First-principles data

Q: What does r²SCAN+D3(BJ) give for triclinic C14H10Cl4FeO2S7 (P-1)?
A: The lowest optical-branch frequency at the BZ center (negative for an imaginary mode) is 25.52 1/cm.